Calculations on InAl11O17 (P63/mmc) (-1% biaxial strain in the (10-10) plane) with HSE06 yield a theoretical band gap of 4.76 eV. With rVV10, we obtain for orthorhombic PtSn4 (Ccce, no. 68) a density of electronic states g(E) within roughly 0.2 eV on either side of the Fermi level of 0.327 states/eV per atom.